DFT results

the neutral complex [Pd(OH)<sub>4</sub>(H<sub>2</sub>O)<sub>2</sub>] in water (octahedral coordination, spin singlet) was studied in ωB97M-V/SMD//B3LYP-D4 with 12 explicit outer waters, where its mean total intrinsic atomic orbital (IAO) charge of the outer-shell waters equals -0.01 e. Within r²SCAN+rVV10, Lu-doped zinc-blende Al<sub>0.75</sub>Sc<sub>0.25</sub>N (4.17% of cations replaced) (zero external stress, random alloy modelled by one Al<sub>34</sub>Sc<sub>12</sub>Lu<sub>2</sub>N<sub>48</sub> SQS) (remark: not checked against measurements) is found to have an energy difference from the wurtzite phase, E − E<sub>wurtzite</sub> of 112.4 meV per formula unit. Within r²SCAN, the asymmetric 35.4° grain boundary (1 -4 1)/(-11 -4 5) (Σ27) in CsCl-type IrAl is found to have a radius of the largest sphere containing no nuclei of 2.13 Å. Within ωB97M-V//ωB97X-D3(BJ), the gas-phase dissociative electron attachment e⁻ + Cu(NEtMe) → Cu⁻ + NEtMe (remark: not checked against measurements) is found to have a thermochemical threshold E<sub>th</sub>(0 K) of 0.81 eV. A Zr-for-Al substitution in wurtzite aluminum nitride (spin state with total moment 1 μB for defect charge 0 and 2 μB for defect charge -1) was studied in r²SCAN, where its offset ΔQ of the potential energy curve minima for charge states 0 and -1 equals 1.67 amu^½ Å and its largest shift in atomic position between the relaxed 0 and -1 charge states equals 0.15 Å. Within rev-vdW-DF2 + harmonic transition-state theory, outward carbon transport at the (10-10)-oriented ruthenium surface (initial state: most stable subsurface site down to 2.15 Å, final state: most stable surface site, 1.4 C atoms nm⁻²) (remark: a lower route may have been missed) is found to have a decadic logarithm of the 200 °C rate coefficient in s⁻¹ of 10.8, a decadic logarithm of the 300 °C rate coefficient in s⁻¹ of 11.2 and a decadic logarithm of the 400 °C rate coefficient in s⁻¹ of 11.4. Within ωB97M-V//ωB97X-D3(BJ), the gas-phase ion-pair formation e⁻ + OsMe2 → OsMe⁺ + CH3⁻ + e⁻ (remark: not checked against measurements) is found to have a thermochemical threshold E<sub>th</sub>(0 K) of 10.48 eV. P on O's site in InGaZnO4 (P2/m) (with its cations ordered, on the O site with 3 In + 1 Zn neighbours at a mean 2.12 Å, net spin 1 μB at charge +6 and 0 μB at charge +5) was studied in r²SCAN (remark: it has rearranged away from the named sites; one charge is never the lowest (negative U); an unsure charge correction; one charge would lose its carrier to a band; such barriers missed their lab check, and real ones can be far lower), where its classical activation energy for electron capture at charge +6, from the CC diagram equals 1.07 eV and its classical hole-capture energy barrier from the crossing of the configuration-coordinate curves, initial charge +5 equals 0.59 eV.